NiSi(010) (clean surface, Pnma indexing, b = shortest axis), intact adsorbed SiMe3(NMe2), coverage 0.89 per nm²
functional: r2SCAN on r2SCAN+rVV10 geometries
remark: the thin slab distorts; the surface is metastable, as it has a lower form
work function after adsorption: 3.25 eV

asymmetric 27.8° grain boundary (2 -8 7)/(-10 4 1) (Σ13) in L12 Al3Lu
functional: DFT-r2SCAN
remark: not checked against measurements; a lower structure may exist
grain-boundary energy γGB: 1.03 J/m²

dissociative electron attachment to gas-phase AsH₂(SH) forming SH⁻ and AsH₂
functional: r2SCAN-D4//ωB97X-D3(BJ)
remark: not checked against measurements
thermodynamic threshold (T = 0 K): 0.29 eV

Al2 Lu1 Ni1 (space group Cmcm, #63), r2SCAN structure, axes a < c < b
functional: DFT-HSE06
G/A (ballistic) across (111): 0.508 ×10¹⁵ S/m²